First-principles data

Within DFT (PBEsol), rhombohedral WNi₄ (R3̄m) (on the lattice of WPd4) is found to have a net magnetization of 0.42 μB per atom.